DFT results

monoclinic HfO2 in P21/c, interstitial Co, net spin 1 μB at charge -2 and 0 μB at charge -3 / r²SCAN (remark: one charge is never the lowest (negative U); may be a broken-symmetry spin state; the host also self-traps holes; such energies were too low in their lab check) / E$_{em}$ for hole capture at q = -3 (vertical, if radiative) 3.39 eV